1. 4H-silicon carbide, pair made of a substitutional fluorine impurity at the carbon site and a substitutional vanadium impurity at the silicon site, 4H polytype, charge +2, C1 symmetry, atom: the defect's F, with 2 Si and 1 V as neighbours: HSE06 at r²SCAN's lattice highest local vibrational mode (LVM) frequency with only this atom allowed to move 382 cm-1